Calculated properties

When Pb_Al (site 2 of 3) in Al3Mg5 [Amm2] (1-in-24 replacement) is calculated with r²SCAN, the density of states within about 0.4 eV of the Fermi energy is 0.407 states/eV per atom. When S_Sb (next to 4 Ga) in Ga2In2PSb3 [R3m] (S doping level: 8.33%) is calculated with GGA-PBEsol, the density of states within about 0.4 eV of the Fermi energy is 0.115 states/eV per atom. When TaNbW2Se6S2 [Pm] is calculated with GFN1-xTB (tight binding), the density of states within about 0.4 eV of the Fermi energy is 0.494 states/eV per atom and the alloy formation enthalpy from the Pmm2 parent compounds TaNbW2Se8 and TaNbW2S8 is -17.50 meV per atom. When Sn_Al (site 2 of 6) in Al6Cu3IrRu4 [Amm2] (Sn doping level: 8.33%) is calculated with r²SCAN, the density of states within about 0.4 eV of the Fermi energy is 0.458 states/eV per atom. We ran GGA-PBEsol on V_Mg× (site 1 of 2) in In3Ag3Mg2 [P-6m2] (24-atom supercell) (remark: doubtful) and found that its density of states within about 0.4 eV of the Fermi energy is 0.335 states/eV per atom. We ran PBE+D3(BJ) on 1T-TaSe2 [P-3m1] (under -2.25% of biaxial strain in the (0001) plane) and found that its density of states within about 0.4 eV of the Fermi energy is 0.442 states/eV per atom. We ran r²SCAN on Ru [Cmcm] and found that its density of states within about 0.4 eV of the Fermi energy is 0.816 states/eV per atom. We ran DFT-LDA on AuPd [R-3m] (remark: doubtful) and found that its density of states within about 0.4 eV of the Fermi energy is 0.640 states/eV per atom. When Zn substituting for Si in VSi2 [P3112] (1 in 18) is calculated with DFT-LDA, the density of states within about 0.4 eV of the Fermi energy is 0.449 states/eV per atom. When V_Zr× (15-fold site) in Zr6P2O [C2/m] (27-atom supercell) is calculated with DFT-LDA, the density of states within about 0.4 eV of the Fermi energy is 0.644 states/eV per atom. We ran GGA-PBEsol on Y_Hf in Zr3HfC4 [Cmmm] (-2.4% biaxial strain in the (110) plane, 1/4 doping) and found that its density of states within about 0.4 eV of the Fermi energy is 0.160 states/eV per atom. We ran LAK on ZrHf2CN2 [P-3m1] and found that its density of states within about 0.4 eV of the Fermi energy is 0.268 states/eV per atom.